DFT results

According to harmonic transition-state theory on RPBE//rev-vdW-DF2, the reaction O2* → 2 O* on Ru(0001) precovered with 5.9 CH3 per nm² (1.02 nm² cell) (remark: an adsorbed state may be short-lived) has a log10 of the forward rate constant in s⁻¹ (200 °C) of 12.5, a log10 of the forward rate constant in s⁻¹ (300 °C) of 12.6 and a log10 of the forward rate constant in s⁻¹ (400 °C) of 12.6.
At the DFT (r2SCAN) level, substitutional Ge on the Ni site in amorphous Ni60Nb40 (averaged over sites) (remark: a learned potential made the glass) shows a Bader charge of Ge of -0.66 e, a Bader volume of Ge of 16.0 Å³, a magnetic moment of Ge of 0 μB and a distance from Ge to its nearest atom of 2.31 Å.
According to PBEsol on r²SCAN+rVV10 geometries, a free-standing (001) slab of monoclinic (P21/c) Hf0.5Zr0.5O2 with 6 cation layers (planes alternating Hf and Zr, 2×1 in-plane supercell, unpassivated, 2 Gd substituting Hf plus 1 O vacancy per 53 Å² surface cell, dopants in the second cation layer from the lower-vacuum-level face of the undoped film) (remark: not checked against measurements; includes a lasting rearrangement of the host) has a solution energy (taking up bixbyite Gd2O3 and giving off monoclinic HfO2) of 0.504 eV per Gd and a change on doping in the vacuum-level step (face with the higher vacuum level before doping minus face with the lower vacuum level before doping) of 0.53 eV.
At the ωB97X-D3(BJ) level, the gas-phase ligand-exchange reaction RhCl(CO)2 + SiF4 → RhF(CO)2 + SiClF3 shows a transition-state entropy at 298 K and 1 bar (relative to the separated reactants, singlet path, step 1 of 2) of -178.4 J/(mol K) and a zero-point contribution to the transition-state enthalpy (relative to the separated reactants, singlet path, step 1 of 2) of 3.7 kJ/mol.
At the detailed balance with unit sticking on optB88-vdW//rev-vdW-DF2 level, SiI4(ads) on CoSi2(110) with Co/Si termination (remark: the same calculation in rev-vdW-DF2 missed its lab check on binding energies) shows a log10 of the desorption rate constant in s⁻¹ (200 °C) of 3.4, a log10 of the desorption rate constant in s⁻¹ (300 °C) of 5.6 and a log10 of the desorption rate constant in s⁻¹ (400 °C) of 7.2.
At the r²SCAN on HSE06 geometries level, C on O's site next to Ti on Hf's site in monoclinic HfO2 [P21/c] (charge +1, spin 1/2, on the O site with 3 Hf at a mean 2.08 Å, about C1 symmetry, nucleus: C with 1 O at 1.39 Å, 1 Ti at 1.96 Å and 2 Hf at 2.36 to 2.68 Å, part of the defect and with the most spin) (remark: this charge is never the stable one; in a test radical the isotropic part was over 25% off the all-electron value) shows an isotropic ¹³C hyperfine coupling a of 121 MHz and an axial ¹³C hyperfine coupling b (A∥ = a + 2b) of 56.3 MHz.
According to DD-PBE0 on HSE06 geometries, the Cl–Mg complex (ClO–MgGa) in monoclinic gallium oxide (charge +1, spin 1/2, on the O site with 3 Ga at a mean 1.91 Å and the Ga site with 6 O at a mean 2.00 Å, about C1 symmetry, nucleus: Cl with 2 Ga at 2.24 to 2.40 Å and 1 Mg at 2.40 Å, part of the defect, 3.14 Å from the atom with the most spin) (remark: the isotropic part lacks core polarization) has an isotropic ³⁵Cl hyperfine coupling a of -0.94 MHz and an axial ³⁵Cl hyperfine coupling b (A∥ = a + 2b) of 0.17 MHz.
At the RPBE on rescaled r²SCAN geometries level, a free-standing (001) nanofilm (thickness 2.95 nm) of tetragonal niobium arsenide [I41md, tetragonal] (20-atomic-layer slab, asymmetrically terminated, topmost layer Nb) (remark: not checked against measurements) shows an excess energy over the bulk crystal (0 K) of 0.131 eV/atom and an excess energy per nominal surface area (0 K) of 1.71 J/m².